crystal	symmetry	functional	remark	result
Au<sub>10</sub>SnGe	P-1	PET-OMAD-S (machine-learned potential)	-	shear modulus (Hill average) 8.22 GPa; Young's modulus (Hill average) 24.16 GPa; highest zone-centre vibration of the computed cell 137.9 cm⁻¹; energy of mixing from Au5Ge and Au5Sn in the C2/m structure 0.747 meV/atom; Poisson's ratio (Hill average) 0.470; longitudinal speed of sound in a polycrystal 2.899 km/s
TaV3Pt4	I4/mmm	PET-OMAD-S (machine-learned potential)	-	shear modulus (Hill average) 151.1 GPa; Young's modulus (Hill average) 376.4 GPa; highest zone-centre vibration of the computed cell 267.7 cm⁻¹; energy of mixing from VPt and TaPt in the P4/mmm structure 6.128 meV/atom; Poisson's ratio (Hill average) 0.246; longitudinal speed of sound in a polycrystal 5.264 km/s
Si<sub>6</sub>Sn<sub>2</sub>CGe<sub>3</sub>	Fmm2	MS-PBEl	doubtful: it includes the strain energy of another functional's geometry	energy of mixing from Si2CGe and Si2SnGe in the Fmm2 structure 38.61 meV/atom
Ti<sub>4</sub>PAsBiSb	P2/m	SOGGA	-	formation energy -0.73 eV per atom